Crystal; Space group; Case; Functional; Remark; Surface energy [J/m2]
wolframite nickel tungsten oxide; -; (010) surface, 16.9 Å thick film; r2SCAN+rVV10; "not the ground state; doubtful: it includes the strain energy of another functional's geometry"; 1.35
Ti3MoRh2; P4/mmm; (110) surface, 6.6 Å thick film; vdW-DF3-opt1; doubtful: it includes the strain energy of another functional's geometry; 2.42
Tl4ZrTe4; C2/m; (110) surface, 8.1 Å film; PBEsol; -; 0.35
anhydrous magnesium sulfate; I4_1/amd; (100) surface, 9.9 Å thick film; LAK; doubtful: it includes the strain energy of another functional's geometry; 0.44
imiterite Ag2HgS2; -; (010) surface, 15.7 Å thick film; HSE12s; doubtful: it includes the strain energy of another functional's geometry; 0.40
CaSn4Se6; Cmm2; (010) surface, 8.8 Å thick film; PBEsol+D3; doubtful: it includes the strain energy of another functional's geometry; 0.48
CaRh2B2; Fddd; (010) surface, 6.9 Å thick film; r2SCAN; -; 1.82
YNi4Sn6; I-42m; (100) surface, 10.1 Å thick film; r2SCAN; -; 0.86
TiIn2; Cmmm; (100) surface, 6.3 Å film; r2SCAN+SOC; doubtful: it includes the strain energy of another functional's geometry; 1.06
Al2PAs; Pca21; (100) surface, 6.8 Å film; sX-LDA; doubtful: it includes the strain energy of another functional's geometry; 0.56
Li2ZnSiS4; I-4; (100) surface, 13.8 Å thick film; HSE06; -; 0.56
Pd5Au; C2/m; (100) surface, 9.0 Å thick film; MACE-MPA-0 (machine-learned potential); -; 1.25
NbMo; Pm-3m; (110) surface, 13.6 Å thick film; PBEsol; -; 2.87
Zr3S; Cmcm; (010) surface, 10.0 Å thick film; HSE06; doubtful: it includes the strain energy of another functional's geometry; 1.91
Sc2FeAl4Ge2; I4/mmm; (001) surface, 9.4 Å thick film; PET-MAD-S 1.6 (machine-learned potential); -; 1.00
Sc3Hf2NbN6; C2/m; (010) surface, 9.4 Å film; PBEsol; -; 3.09